Computed values

[LDA] L10 AuCu (P4/mmm), (110) surface, 6.1 Å film (remark: doubtful: it includes the strain energy of another functional's geometry): E_surf = 1.62 J/m²
[PET-OMat-S (machine-learned potential)] MnTe2(001) surface (Pa-3), slab thickness = 10.1 Å: E_surf = 0.48 J/m²
[PET-MAD-S 1.6+D3(BJ) (machine-learned potential)] NbAs(110) surface (I41md), slab thickness = 8.5 Å: E_surf = 2.36 J/m²
[PBEsol] TiAuAg2(110) surface (P4/mmm), slab thickness = 9.5 Å: E_surf = 1.15 J/m²
[EAM (force field)] NiAl4(001) surface (I4/m), slab thickness = 9.7 Å: E_surf = 1.22 J/m²
[RPBE+D3] CaSrF4(11-20) surface (R-3m), slab thickness = 5.9 Å (remark: doubtful: it includes the strain energy of another functional's geometry): E_surf = 0.63 J/m²
[PBEsol+D3(BJ)] Si3As3N(0001) surface (P63/m), slab thickness = 3.8 Å (remark: doubtful: it includes the strain energy of another functional's geometry): E_surf = 0.38 J/m²
[r2SCAN] LaOBiTe2(110) surface (P4/nmm), slab thickness = 6.4 Å: E_surf = 0.56 J/m²